First-principles data

HSE06 on r2SCAN+rVV10 geometries predicts that polar orthorhombic (Pca21) Hf0.5Zr0.5O2 with Al on 6.25% of the cation sites and compensating vacancies on 1.56% of the O sites ((001) film at 0% biaxial strain, one quasi-random Hf15Zr15Al2O63 cell, lowest unconstrained path found for polarization reversal in 32 formula units) (remark: the saddle is unconfirmed) has a calculated band gap (at the transition state) of 5.20 eV. DFT-LDA gives P21/c Hf$_{0.5}$Zr$_{0.5}$O$_2$ with 6.25% of the cations replaced by Sc and 3.12% by W (fully relaxed, single Zr$_{15}$Hf$_{14}$Sc$_2$WO$_{64}$ SQS) (remark: not checked against measurements) a calculated band gap (counting any defect levels) of 2.43 eV. HSE06 on r2SCAN+rVV10 geometries gives P21/c Hf$_{0.5}$Zr$_{0.5}$O$_2$ (ε$_{xx}$ = ε$_{yy}$ = +3% referred to the polar phase's (111) plane, this phase's own lowest-energy orientation, one SQS realization, Hf$_{16}$Zr$_{16}$O$_{64}$) (remark: not checked against measurements) a calculated band gap of 5.64 eV. r2SCAN+rVV10 gives the 180° domain wall on (100) in polar orthorhombic (Pca21) HfO$_2$ (with the tetragonal pattern kept and the polar layers shifted by half a cell) (remark: not checked against measurements) a calculated band gap (of a single domain, on the supercell's k-mesh) of 4.98 eV, a calculated band gap (with the walls, on the supercell's k-mesh) of 4.94 eV, an upward shift of the valence band top from its single-domain position of 0.01 eV and a CBM relative to the single-domain CBM of -0.02 eV. DFT (PBEsol) predicts that cation-codoped polar orthorhombic HfO$_2$ containing Al (6.25% of cation sites) and Ta (6.25% of cation sites) (fully relaxed, single Hf$_{28}$Al$_2$Ta$_2$O$_{64}$ SQS) (remark: not checked against measurements) has a calculated band gap (counting any defect levels) of 3.78 eV. r2SCAN+rVV10 gives the RP-type layered perovskite Ba$_3$Zr$_2$O$_7$ ((001) film at +2% biaxial strain, space group Cmcm) (remark: not checked against measurements) a calculated band gap of 3.55 eV. HSE06 on r2SCAN+rVV10 geometries predicts that nonstoichiometric wurtzite-type Zn$_{0.67}$Mg$_{0.33}$O in which 6.25% of the oxygen positions are left empty and uncompensated (fully relaxed, single Zn$_{32}$Mg$_{16}$O$_{45}$ SQS) (remark: this method missed its lab check) has a calculated band gap (counting any defect levels) of 3.54 eV. DD-PBE0 on r2SCAN+rVV10 geometries predicts that perovskite (SrTiO$_3$)_8 containing 4 substitutional Ca at Sr positions (one special quasirandom structure, (111) epitaxial film, biaxial misfit strain 0%, P1) (remark: not checked against measurements) has a calculated band gap of 3.58 eV. HSE06 on r2SCAN+rVV10 geometries predicts that gadolinium–silicon co-doped tetragonal Hf$_{0.5}$Zr$_{0.5}$O$_2$ (P42/nmc), on 12.5% and 6.25% of cation sites respectively, with 3.12% of O sites vacant as compensation (fully relaxed, single Hf$_{13}$Zr$_{13}$Gd$_4$Si$_2$O$_{62}$ SQS) (remark: not checked against measurements; the tetragonal cell is distorted, and is tetragonal only on average; 4f levels left out) has a calculated band gap (counting any defect levels) of 5.61 eV. HSE06 on r2SCAN+rVV10 geometries gives layered hexagonal (held flat) AlN with Ca on 16.7% of the cation sites and Hf on 16.7% of the cation sites (stress-free, one quasi-random Al32Ca8Hf8N48 cell) (remark: this method missed its lab check) a calculated band gap (counting any defect levels) of 2.02 eV. DFT (PBEsol) predicts that anatase-type TiO$_2$ with Ge occupying 6 of the Ti sites in 8 formula units (single SQS, zero stress, space group C2/m) (remark: not checked against measurements) has a calculated band gap of 2.84 eV. DFT (PBEsol) predicts that layered hexagonal (held flat) Zn0.67Mg0.33O with Y on 8.33% of the cation sites and compensating vacancies on 4.17% of the cation sites (stress-free, one quasi-random Zn26Mg16Y4O48 cell) (remark: the same calculation in HSE06 missed its lab check) has a calculated band gap (counting any defect levels) of 1.37 eV.